crystal; symmetry; system; theory; result
TiGeO4; P-421m; (001) surface, 17.6 Å film; HSE; computed smallest direct gap 3.273 eV
β-Ga2O3; C2/m; (100) surface, 6.1 Å film; RPBE; ionization potential 6.9 eV